First-principles data

formula; symmetry; case; method; remark; result
breakup of a free Rh(OAc) molecule into atomic rhodium and OAc⁻ on electron capture; -; -; r2SCAN-D4//ωB97X-D3(BJ); "not checked against measurements; a ground state's spin is unsure; an atom's spin-orbit lowering may be too small"; thermodynamic threshold (T = 0 K) 0.47 eV
bixbyite In2O3; Ia-3; interstitial B, charge +3, no free-carrier scattering, 1e20 defects/cm³; r2SCAN + T-matrix and Boltzmann transport; "this method missed its lab check on dopants that give free carriers; the defect's scattering is probably a little low"; lattice thermal conductivity at room temperature with defect scattering from force-constant changes only (defect mass neglected) 9.83 W/m·K